HSE12s+SOC predicts that α-rubidium telluride (010) (11.0 Å film) (remark: doubtful: it includes the strain energy of another functional's geometry) has a specific surface energy of 0.2 J/m².

HISS gives the (10-10) surface of CaNi2Ga [P63/mmc] (7.1 Å film) (remark: doubtful: it includes the strain energy of another functional's geometry) a specific surface energy of 1.5 J/m².

PBEsol gives InN3ScY (100) [P4/nmm] (5.0 Å film) a specific surface energy of 2.4 J/m².

r2SCAN+rVV10 predicts that IrNi2Rh (100) [I-4m2] (3.6 Å film) has a specific surface energy of 3.0 J/m².

AM05 gives CsH4KPd (100) [I-4m2] (12.1 Å film) (remark: doubtful: it includes the strain energy of another functional's geometry) a specific surface energy of 0.1 J/m².

r2SCAN+rVV10 predicts that CuV9 (010) [Cmmm] (4.0 Å film) has a specific surface energy of 2.8 J/m².

PBEsol predicts that the (10-10) surface of Rh3Sn [P63/mmc] (9.6 Å film) has a specific surface energy of 1.6 J/m².

optPBE-vdW predicts that Cs2I6Ta (111) [Fm-3m] (6.6 Å film) (remark: doubtful: it includes the strain energy of another functional's geometry) has a specific surface energy of 0.2 J/m².

r²SCAN gives orthorhombic cadmium metastannate (100) (11.2 Å film) a specific surface energy of 1.4 J/m².

HSE06 predicts that the (10-10) surface of Mg2Ir3Sb [P-3m1] (15.3 Å film) (remark: doubtful: it includes the strain energy of another functional's geometry) has a specific surface energy of 1.6 J/m².

PET-OMAD-S (machine-learned potential) gives the (100) surface of LaZr2Ir2 [I4/mmm] (9.0 Å film) a specific surface energy of 1.5 J/m².

PBEsol predicts that Cd2Pb4Se5Te (10-10) [P-3m1] (7.4 Å film) has a specific surface energy of 0.4 J/m².

r2SCAN+D3(BJ) predicts that AlAsCaO (11-20) [P6_3mc] (5.8 Å film) has a specific surface energy of 1.1 J/m².

HSE06 gives Mn5Rh (10-10) [P-62m] (15.1 Å film) (remark: doubtful: it includes the strain energy of another functional's geometry) a specific surface energy of 2.9 J/m².

r2SCAN+SOC gives MoTa2 (100) [C2/m] (8.0 Å film) (remark: doubtful: it includes the strain energy of another functional's geometry) a specific surface energy of 3.2 J/m².

HSE06 gives C4NbSi2W (11-20) [P3m1] (6.3 Å film) (remark: doubtful: it includes the strain energy of another functional's geometry) a specific surface energy of 1.9 J/m².